| Compound | Space group | System | Functional | Remark | Surface energy [J/m2] |
|---|---|---|---|---|---|
| NiCr2GeO6 | R3, no. 146 | (11-26) facet | r2SCAN+U | may be polar | 1.9 |
| Pb3Rh2Se3 | R-3 | (01-12) surface | r2SCAN+rVV10 | - | 0.8 |
| Ag2CdGeS4 | Pna21, no. 33 | (100) facet | r2SCAN | - | 0.3 |
| Pt2Al3O6H | P-3m1, no. 164 | (0001) facet | r2SCAN+D4 | - | 0.9 |
| CaAl2Si2O8 | P-3c1 | (0001) surface | r2SCAN | - | 0.9 |
| MnTaTe | F-43m, no. 216 | (110) facet, no spin | r2SCAN+rVV10 | - | 2.2 |
| LiBiS2 | R-3m, no. 166 | (0001) facet | r2SCAN | - | 0.3 |
| TiNbRu2 | Pm-3m, no. 221 | (321) facet | r2SCAN | - | 2.5 |
| Sc5TiB8O2 | P2/m | (11-3) surface | r2SCAN | - | 2.2 |
| Zn2Ga2Te3 | I41/amd, no. 141 | (102) facet | r2SCAN+rVV10 | - | 0.6 |
| BaSrTi2O6 | R3m | (11-23) surface | r2SCAN+rVV10 | - | 1.4 |
| HgTiO3 | R-3 | (10-17) surface | r2SCAN | - | 0.6 |